Computed values

At the ωB97X-D3(BJ) level, the post-reaction complex for the gas-phase ligand metathesis Hf(CH3)I3 + Al(CH3)3 → Hf(CH3)2I2 + Al(CH3)2I (singlet state) shows a distance between the Al and I atoms that become bonded in the reaction of 2.61 Å and a MBO(Al–I) for the bond formed during the reaction of 0.64.